Computed values

Q: What does RPBE on rescaled PBEsol geometries give for triangular 15-atom Rh islands on the (111) surface of rhodium (Rh) (Fm3̄m) (no reconstruction, monatomic height, on regular lattice sites, (6×6) surface cell, bounded by A-type (square microfacet) and B-type (triangular microfacet) steps, respectively) (remark: not checked against measurements; includes the corners and the periodic images)?
A: The excess energy of the island bounded by A steps over that bounded by B steps is 639 meV and the excess energy of the island bounded by A steps over that bounded by B steps, per atomic spacing of total edge length is 38.9 meV.